Computed values

* Sb-doped rutile TiO2 (4 Sb on Ti sites and 1 Ti vacancy per 16 formula units), lowest-energy arrangement found, stress-free, space group C2/m, axes of the ideal rutile cell with a ≤ b, single domain at 0 K, clamped strain: DFT-LDA (remark: the same calculation in r2SCAN+rVV10 missed its lab check; the rutile cell can't hold a distortion that may lower it; functionals disagree over twofold along one direction; undoped rutile TiO2 comes out much too soft) minimum eigenvalue of the total (electronic + ionic) dielectric tensor 53.5, middle eigenvalue of the static dielectric tensor 59.2, static dielectric constant εs (largest principal component) 110
* SrZrO3 perovskite with 2 Ga on Zr sites and 1 oxygen vacancy per 8 f.u., most stable configuration found, relaxed to zero stress, Amm2, apc ≤ bpc ≤ cpc, single-domain at 0 K, fixed strain: DFT-LDA (remark: the same calculation in r2SCAN+rVV10 missed its lab check; the cell is polar, so this may be a frozen ferroelectric's response; its symmetry isn't settled) minimum eigenvalue of the total (electronic + ionic) dielectric tensor 22.8, middle eigenvalue of the static dielectric tensor 32.9, lower bound on the highest principal static permittivity 40
* (Er, Ta) co-doped anatase TiO2 (1 Er_Ti + 1 Ta_Ti in 16 f.u.), lowest-energy configuration found, relaxed to zero stress, space group P1, parent anatase axes with a ≤ b, single domain at 0 K and constant strain: r2SCAN+rVV10 with PBEsol's Born charges and ε∞ (remark: this method missed its lab check; the cell is polar, so this may be a frozen ferroelectric's response) minimum eigenvalue of the total (electronic + ionic) dielectric tensor 26.5, middle eigenvalue of the static dielectric tensor 55.4, static dielectric constant εs (largest principal component) 63.1
* perovskite SrTiO3 with 6 Ba for Sr and 6 Hf for Ti in 8 formula units, one quasi-random cell, stress-free, space group Cm, pseudocubic axes a ≤ b ≤ c, single domain at 0 K and fixed strain: DFT (PBEsol) (remark: the same calculation in r2SCAN+rVV10 missed its lab check; the cell is polar, so this may be a frozen ferroelectric's response; omits the quantum motion that keeps real SrTiO3 non-polar) minimum eigenvalue of the total (electronic + ionic) dielectric tensor 39.6, middle eigenvalue of the static dielectric tensor 62.1, static dielectric constant εs (largest principal component) 69.9
* (In + V)-doped rutile TiO2 (16-f.u. cell, Ti sites substituted with 1 In and 1 V), lowest-energy config. found, zero-stress cell, s.g. Cm, ideal-rutile axes a ≤ b, monodomain, const. strain, 0 K: DFT-LDA (remark: the same calculation in r2SCAN+rVV10 missed its lab check; the cell is polar, so this may be a frozen ferroelectric's response; undoped rutile TiO2 comes out much too soft) minimum eigenvalue of the total (electronic + ionic) dielectric tensor 124, middle eigenvalue of the static dielectric tensor 131, static dielectric constant εs (largest principal component) 208
* Ruddlesden-Popper phase Ba4Ti3O10, (001) film at +2% biaxial strain, space group Fmm2, the ideal Ruddlesden-Popper cell's axes a ≤ b, single domain at 0 K and fixed strain: r2SCAN+rVV10 with PBEsol's Born charges and ε∞ (remark: this method missed its lab check) minimum eigenvalue of the total (electronic + ionic) dielectric tensor 22.5, middle eigenvalue of the static dielectric tensor 28.7, static dielectric constant εs (largest principal component) 35.6
* perovskite phase of LaLuO3, film with +2% biaxial strain in the (111) plane, P21/c symmetry, pseudocubic frame with a ≤ b ≤ c, single-domain state at constant strain and 0 K: DFT (PBEsol) (remark: not checked against measurements) minimum eigenvalue of the total (electronic + ionic) dielectric tensor 27.5, middle eigenvalue of the static dielectric tensor 31.0, static dielectric constant εs (largest principal component) 37.3
* perovskite BaZrO3 with 1 Zn for Ba in 8 formula units, stress-free, space group P1, pseudocubic axes a ≤ b ≤ c, single domain at 0 K and fixed strain: r2SCAN+rVV10 with PBEsol's Born charges and ε∞ (remark: this method missed its lab check; the cell is polar, so this may be a frozen ferroelectric's response) minimum eigenvalue of the total (electronic + ionic) dielectric tensor 32.0, middle eigenvalue of the static dielectric tensor 33.1, static dielectric constant εs (largest principal component) 37.7
* a (101) superlattice of rutile TiO2 and SnO2, 1 and 3 cation planes in turn, stress-free, space group Pc, the ideal rutile cell's axes, single domain at 0 K and fixed strain: DFT (PBEsol) (remark: the same calculation in r2SCAN+rVV10 missed its lab check; undoped rutile TiO2 comes out much too soft) minimum eigenvalue of the total (electronic + ionic) dielectric tensor 15.1, middle eigenvalue of the static dielectric tensor 22.3, static dielectric constant εs (largest principal component) 29.2
* perovskite-phase BaZrO3 with Sn occupying 2 of the Zr sites in 8 formula units, single quasirandom supercell, lattice fixed at its zero-stress parameters, P4/mmm phase, a ≤ b ≤ c in pseudocubic notation, single-domain state at 0 K: r2SCAN+rVV10 with PBEsol's Born charges and ε∞ (remark: this method missed its lab check; its symmetry isn't settled) minimum eigenvalue of the total (electronic + ionic) dielectric tensor 34.8, middle eigenvalue of the static dielectric tensor 34.8, static dielectric constant εs (largest principal component) 38.3
* perovskite BaTiO3:Sc,Nb (1 Sc_Ti + 1 Nb_Ti per 8 f.u.), Cm symmetry, lowest in energy of the configurations tested, zero-stress cell, axes apc ≤ bpc ≤ cpc, single domain at constant strain and 0 K: r2SCAN+rVV10 with PBEsol's Born charges and ε∞ (remark: this method missed its lab check; the cell is polar, so this may be a frozen ferroelectric's response) minimum eigenvalue of the total (electronic + ionic) dielectric tensor 28.8, middle eigenvalue of the static dielectric tensor 66.8, static dielectric constant εs (largest principal component) 82.6
* rock-salt MgO supercell with 4 of its 16 Mg atoms replaced by Cd, single SQS cell clamped at its stress-free shape and volume, P1 space group, pseudocubic setting with a ≤ b ≤ c, one domain, T = 0 K: DFT-LDA (remark: the same calculation in r2SCAN+rVV10 missed its lab check; r2SCAN+rVV10 misses the rise in permittivity seen in real (Be,Mg)O films) minimum eigenvalue of the total (electronic + ionic) dielectric tensor 13.4, middle eigenvalue of the static dielectric tensor 14.5, static dielectric constant εs (largest principal component) 15.1
* perovskite phase of PbTiO3, (111) film at -2% biaxial strain, space group Cm, pseudocubic axes a ≤ b ≤ c, single domain at 0 K and fixed strain: DFT-LDA (remark: the same calculation in r2SCAN+rVV10 missed its lab check; functionals give different space groups; the cell is polar, so this may be a frozen ferroelectric's response; one mode may be slightly unstable) minimum eigenvalue of the total (electronic + ionic) dielectric tensor 47.9, middle eigenvalue of the static dielectric tensor 247, static dielectric constant εs (largest principal component) 254
* superlattice built from repeated rutile TiO2/ZrO2 (101) bilayers, alternating 2 and 2 cation planes, relaxed to zero stress, space group P21/c, ideal rutile axes, single-domain response at constant strain and 0 K: DFT (PBEsol) (remark: the same calculation in r2SCAN+rVV10 missed its lab check; undoped rutile TiO2 comes out much too soft) minimum eigenvalue of the total (electronic + ionic) dielectric tensor 47.4, middle eigenvalue of the static dielectric tensor 68.2, static dielectric constant εs (largest principal component) 95.9